Simulation summary

Compound & Symmetry & Method & Result \\
\hline
UFeB$_4$ (uranium iron boride) & Pbam & r2SCAN & electrons per atom (filled shells, U 6d) 2.8; band centre from the Fermi level (filled shells, U 6d) -4.53 eV; electrons per atom (filled shells, U 5f) 2.8; band centre from the Fermi level (filled shells, U 5f) -1.09 eV; electrons per atom (filled shells, Fe 3d) 6.7; band centre from the Fermi level (filled shells, Fe 3d) -2.22 eV \\
K3Zn2NiF9 & P-3m1 & r²SCAN+U & electrons per atom (filled shells, K 3p) 6.0; band centre from the valence band top (filled shells, K 3p) -10.93 eV; electrons per atom (filled shells, Zn 3d) 10; band centre from the valence band top (filled shells, Zn 3d) -3.50 eV; electrons per atom (filled shells, Ni 3d) 8.1; band centre from the valence band top (filled shells, Ni 3d) -1.89 eV \\
SrAg2SiSe2S2 & C2 & r2SCAN & electrons per atom (filled shells, Ag 4d) 9.8; band centre from the valence band top (filled shells, Ag 4d) -4.44 eV; electrons per atom (filled shells, Si 3p) 2.2; electrons per atom (filled shells, Se 4p) 4.8; band centre from the valence band top (filled shells, Se 4p) -3.71 eV; electrons per atom (filled shells, S 3p) 4.9 \\
Rb$_2$AsF$_5$ & Cmcm & r2SCAN & electrons per atom (filled shells, F 2p) 5.7; band centre from the valence band top (filled shells, F 2p) -3.15 eV \\
C2H6BaN4O5 & P21/c & r²SCAN+rVV10 & electrons per atom (filled shells, Ba 5p) 6.0; band centre from the valence band top (filled shells, Ba 5p) -9.58 eV; electrons per atom (filled shells, C 2p) 2.2; band centre from the valence band top (filled shells, C 2p) -5.43 eV; electrons per atom (filled shells, O 2p) 4.9; band centre from the valence band top (filled shells, O 2p) -3.00 eV \\
In$_2$AuPt$_2$MgLa$_3$ & Amm2 & r2SCAN & electrons per atom (filled shells, La 5d) 2.2; band centre from the Fermi level (filled shells, La 5d) -2.40 eV; electrons per atom (filled shells, La 4f) 0.2; band centre from the Fermi level (filled shells, La 4f) -1.86 eV; electrons per atom (filled shells, Pt 5d) 9.0; band centre from the Fermi level (filled shells, Pt 5d) -3.27 eV \\
Sr$_2$CrSnO$_6$ (strontium chromium tin oxide) & C2/m & r²SCAN+U & electrons per atom (filled shells, Cr 3d) 3.9; band centre from the valence band top (filled shells, Cr 3d) -3.31 eV; electrons per atom (filled shells, Sn 5s) 0.6; band centre from the valence band top (filled shells, Sn 5s) -7.38 eV; electrons per atom (filled shells, Sn 5p) 0.9; band centre from the valence band top (filled shells, Sn 5p) -4.68 eV \\
LaPdGaN & P4/nmm & r2SCAN & electrons per atom (filled shells, La 5d) 1.6; band centre from the Fermi level (filled shells, La 5d) -3.02 eV; electrons per atom (filled shells, La 4f) 0.2; band centre from the Fermi level (filled shells, La 4f) -2.43 eV; electrons per atom (filled shells, Pd 4d) 9.2; band centre from the Fermi level (filled shells, Pd 4d) -3.32 eV \\